At the PBEsol level, tetragonal Pu2Pt2In (P4/mbm) (remark: not the ground state) shows a total magnetic moment per atom of 2.07 μB/atom.
According to PBEsol, trigonal KV2Cl6 (P-31m) has a total magnetic moment per atom of 0.56 μB/atom.